Computed values

compound  case  theory  remark  result
atomic O adsorbed on Ru(0001) precovered with 1.3 cod per nm²  1.59 nm² cell, cod: 1,5-cyclooctadiene  rev-vdW-DF2  -  net Bader charge on the adsorbate -0.88 e; work function change on adsorption 0.01 eV; highest harmonic wavenumber of the adsorbate 467 cm-1
CH2OH adsorbed on CH2CHCH2-precovered Rh(211) with 2.8 CH2CHCH2 per nm²  1.07 nm² surface supercell  rev-vdW-DF2  -  net Bader charge on the adsorbate -0.12 e; work function change on adsorption -0.05 eV; highest harmonic wavenumber of the adsorbate 3265 cm-1
AlMe2(OiPr) adsorbed on bare TiN(111), ending in Ti  adsorbed without dissociation, 1.08/nm²  r²SCAN+rVV10  the program warned about an electronic state; the slab's magnetism is unchecked; the slab's magnetism is probably much exaggerated; at best metastable, as a reacted form is lower in r2SCAN+rVV10  net Bader charge on the adsorbate -1.99 e; work function change on adsorption -0.35 eV; magnitude of the adsorbate's Hirshfeld spin moment 0.14 μB
CH3C(C)CH on the (101) face of Al/Cu-terminated θ-CuAl2  -  rev-vdW-DF2  -  net Bader charge on the adsorbate -2.61 e; work function change on adsorption (one adsorbate per 1.41 nm²) -0.27 eV; highest harmonic wavenumber of the adsorbate 3021 cm-1
SiH3 adsorbed on Si-terminated CoSi2(111) precovered with 5.4 Co per nm²  1.12 nm² cell  rev-vdW-DF2  -  net Bader charge on the adsorbate 0.07 e; work function change on adsorption -0.01 eV; highest harmonic wavenumber of the adsorbate 1504 cm-1
Cu(CF3C(O)CC(CF3)O) adsorbed on Al/Cu-terminated η2-CuAl(001) (axes b < c < a)  -  rev-vdW-DF2  -  net Bader charge on the adsorbate -2.36 e; work function change on adsorption (one adsorbate per 1.48 nm²) 0.60 eV; highest harmonic wavenumber of the adsorbate 1591 cm-1
TaCl5 on Cl-terminated Si(111), all top-layer Si dangling bonds capped by Cl  adsorbed without dissociation, 0.87/nm²  r²SCAN+rVV10  -  net Bader charge on the adsorbate 0.01 e; vacuum level shift on adsorption -0.01 eV
Ir(C2H4)2Cp adsorbed on Ir(111) precovered with 5.6 CO per nm²  1.61 nm² surface supercell  rev-vdW-DF2  -  net Bader charge on the adsorbate 0.45 e; work function change on adsorption -1.15 eV; highest harmonic wavenumber of the adsorbate 3161 cm-1
AlH(CH3) adsorbed on Al-terminated γ-TiAl(110) precovered with 8.8 Cl per nm²  1.37 nm² cell  rev-vdW-DF2  the surface itself rearranges; the layer rearranges into a lower form than its reference; the layer has a lower arrangement that the search missed; the search may have missed a lower arrangement of the layer; may include a further rebuilding of the surface; the layer is metastable  net Bader charge on the adsorbate 0.81 e; work function change on adsorption -0.72 eV; highest harmonic wavenumber of the adsorbate 3034 cm-1
NH2NH adsorbed on CH2CHCH2-precovered Mo(321) with 2.7 CH2CHCH2 per nm²  1.11 nm² surface supercell  rev-vdW-DF2  -  net Bader charge on the adsorbate -0.47 e; work function change on adsorption -0.43 eV; highest harmonic wavenumber of the adsorbate 3376 cm-1
SiH2I adsorbed on Ni/Si-terminated NiSi(111) precovered with 7.8 Ni per nm²  1.16 nm² cell  rev-vdW-DF2  a bond is so stretched that an adsorbate may be little more than its pieces  net Bader charge on the adsorbate 0.05 e; work function change on adsorption 0.08 eV; highest harmonic wavenumber of the adsorbate 2119 cm-1
atomic H on RuSi(110) (CsCl structure, Ru/Si termination) precovered with 10.3 F nm⁻²  0.97 nm² surface supercell  rev-vdW-DF2  the surface itself rearranges; the layer rearranges into a lower form than its reference; an adsorbed state may be short-lived; the layer has a lower arrangement that the search missed; the search may have missed a lower arrangement of the layer; may include a further rebuilding of the surface; the layer is metastable  net Bader charge on the adsorbate -0.27 e; work function change on adsorption 0.00 eV; highest harmonic wavenumber of the adsorbate 1818 cm-1
SiH4 adsorbed on a MnP-type RhSi(011) slab (axes b < a < c), Si-terminated and precovered with 10.1 F per nm²  1.58 nm² surface supercell  rev-vdW-DF2  the surface itself rearranges; the layer rearranges into a lower form than its reference; an adsorbed state may be short-lived; it may split as it lands; may include a further rebuilding of the surface  net Bader charge on the adsorbate 0.19 e; work function change on adsorption -0.38 eV; highest harmonic wavenumber of the adsorbate 2250 cm-1
TaCl5 adsorbed on a free monolayer of WSe2  coverage 0.66 per nm², intact  r²SCAN+rVV10  -  net Bader charge on the adsorbate -0.05 e; vacuum level shift on adsorption -0.11 eV
TaBr5* on Al-terminated Al3Ta(110) precovered with 17.2 Al*/nm²  1.4 nm² surface supercell  rev-vdW-DF2  -  net Bader charge on the adsorbate -1.58 e; work function change on adsorption 0.75 eV; highest harmonic wavenumber of the adsorbate 219 cm-1
SiMe3(NHSiMe3) adsorbed on bare In0.5Ga0.5As(110)  coverage 0.51 per nm², intact  r²SCAN+rVV10  the alloy is an ordered stand-in  net Bader charge on the adsorbate 0.04 e; vacuum level shift on adsorption -0.67 eV
EtOH adsorbed on Ge(110), with one H on each top Ge atom  adsorbed without dissociation, 0.74/nm²  r²SCAN+rVV10  -  net Bader charge on the adsorbate -0.02 e; vacuum level shift on adsorption -0.07 eV
CH2CHCH adsorbed on Al/Rh-terminated RhAl(110) precovered with 5.9 AlCl per nm²  1.01 nm² cell  rev-vdW-DF2  an adsorbed state may be short-lived  net Bader charge on the adsorbate -0.87 e; work function change on adsorption 0.00 eV; highest harmonic wavenumber of the adsorbate 3099 cm-1
CH3 on the Si-terminated tetragonal WSi2(112) surface at an initial Cl coverage of 8.0 atoms/nm²  1.24 nm² surface supercell  rev-vdW-DF2  the surface itself rearranges; the layer rearranges into a lower form than its reference; the layer has a lower arrangement that the search missed; may include a further rebuilding of the surface  net Bader charge on the adsorbate -0.59 e; work function change on adsorption -0.11 eV; highest harmonic wavenumber of the adsorbate 3049 cm-1
MeOH adsorbed on bare tetragonal W2N(001), of the β-Mo2N type  coverage 0.68 per nm², intact  r²SCAN+rVV10  the surface is metastable, as it has a lower form  net Bader charge on the adsorbate -0.02 e; work function change on adsorption -0.45 eV
MeOH adsorbed on α-quartz SiO2(10-10) with 7.6 vicinal silanols per nm²  adsorbed without dissociation, 0.76/nm²  r²SCAN+rVV10  -  net Bader charge on the adsorbate 0.04 e; vacuum level shift on adsorption -0.24 eV
RuH(PF3)2 adsorbed on Al/Ru-terminated RuAl(110)  -  rev-vdW-DF2  some starts fell apart, so it may be short-lived  net Bader charge on the adsorbate -0.97 e; work function change on adsorption (one adsorbate per 1.01 nm²) 0.44 eV; highest harmonic wavenumber of the adsorbate 1453 cm-1
MeOH adsorbed on bare β-Si3N4(10-10)  coverage 0.76 per nm², intact  r²SCAN+rVV10  -  net Bader charge on the adsorbate 0.02 e; vacuum level shift on adsorption -1.35 eV
pyridine adsorbed on graphite(0001)  coverage 0.77 per nm², intact  r²SCAN+rVV10  -  net Bader charge on the adsorbate 0.00 e; work function change on adsorption -0.01 eV